We ran r²SCAN on Ni2BiSbO8 in Imm2 and found that its formation enthalpy is -1.11 eV/atom.